Computed values

Compound, System, Functional, Remark, Result
Ga2O3 in the amorphous phase, "O vacancy with one H 3.0 Å away (charge 0; as H on metal; the missing O was bonded to 3 Ga; the metals nearest to the vacant site are Ga at 1.2 Å, Ga at 1.8 Å, Ga at 2.5 Å, Ga at 3.1 Å and Ga at 3.2 Å)", HSE06 on r2SCAN geometries, not checked against measurements; a learned potential made the glass; this form is never the stable one in HSE06, "second-moment width √M2 of the full In, Ga and H ESR hyperfine envelope 94.7 mT; standard deviation of the full EPR spectrum due to In, Ga and H hyperfine splittings excluding the largest-contributing nucleus 16.8 mT; spin participation number divided by the number of atoms in the cell (N ≈ 180) 0.032"
non-crystalline In-Ga oxide of metal composition In:Ga = 1:5, "O vacancy with one H 3.0 Å away (charge 0; as H on metal; the missing O was bonded to 3 Ga; the metals nearest to the vacant site are Ga at 1.6 Å, Ga at 1.8 Å, Ga at 2.2 Å, Ga at 3.5 Å and Ga at 3.5 Å)", r2SCAN meta-GGA, not checked against measurements; a learned potential made the glass; this form is never the stable one in HSE06, "second-moment width √M2 of the full In, Ga and H ESR hyperfine envelope 83.0 mT; standard deviation of the full EPR spectrum due to In, Ga and H hyperfine splittings excluding the largest-contributing nucleus 16.9 mT; spin participation number divided by the number of atoms in the cell (N ≈ 180) 0.035"
"amorphous mixed oxide of indium, gallium and zinc in the atomic proportions 5:1:6", O vacancy (charge +1), r2SCAN meta-GGA, not checked against measurements; a learned potential made the glass; such forms are almost never the stable ones; most sites may ionize in a larger cell; some sites aren't minima in HSE06; some sites have a separate and much higher structure than the next lower charge's, "site-averaged root-mean-square width of the overall ESR hyperfine envelope from In, Ga and H nuclei (20 sites) 182.2 mT; minimum standard deviation of the full EPR spectrum due to In, Ga and H hyperfine coupling among 20 sites 17.7 mT; maximum standard deviation of the full EPR spectrum due to In, Ga and H hyperfine coupling among 20 sites 467.3 mT; standard deviation (1σ) across 20 sites of the overall rms ESR linewidth from In, Ga and H hyperfine coupling 132.9 mT"
low-density amorphous InGaZnO4 (5.24 g/cm³), "O vacancy holding one H (charge 0; as H on metal; the missing O was bonded to 2 In and 1 Ga; nearest metals Ga at 1.9 Å, In at 2.3 Å, In at 2.4 Å, In at 2.9 Å and Ga at 3.2 Å)", r2SCAN meta-GGA, not checked against measurements; a learned potential made the glass; this form is never the stable one in HSE06, "second-moment width √M2 of the full In, Ga and H ESR hyperfine envelope 678.6 mT; standard deviation of the full EPR spectrum due to In, Ga and H hyperfine splittings excluding the largest-contributing nucleus 23.3 mT; spin participation number divided by the number of atoms in the cell (N ≈ 170) 0.035"
non-crystalline Ga-Zn oxide of metal composition Ga:Zn = 2:1, "O vacancy (charge +1; the missing O was bonded to 2 Ga and 1 Zn; nearest metals Ga at 1.7 Å, Ga at 1.8 Å, Zn at 2.1 Å, Zn at 3.1 Å and Ga at 3.3 Å)", HSE06 on r2SCAN geometries, not checked against measurements; a learned potential made the glass; this form is never the stable one in HSE06, "second-moment width √M2 of the full In, Ga and H ESR hyperfine envelope 69.1 mT; standard deviation of the full EPR spectrum due to In, Ga and H hyperfine splittings excluding the largest-contributing nucleus 20.0 mT; spin participation number divided by the number of atoms in the cell (N ≈ 170) 0.040"
non-crystalline Ga-Zn oxide of metal composition Ga:Zn = 5:1, "O vacancy holding one H (charge 0; as H on metal; the missing O was bonded to 2 Ga and 1 Zn; nearest metals Ga at 1.6 Å, Zn at 2.1 Å, Ga at 2.8 Å, Ga at 3.1 Å and Ga at 3.2 Å)", r2SCAN meta-GGA, not checked against measurements; a learned potential made the glass; this form is never the stable one in HSE06, "second-moment width √M2 of the full In, Ga and H ESR hyperfine envelope 154.8 mT; standard deviation of the full EPR spectrum due to In, Ga and H hyperfine splittings excluding the largest-contributing nucleus 8.1 mT; spin participation number divided by the number of atoms in the cell (N ≈ 170) 0.028"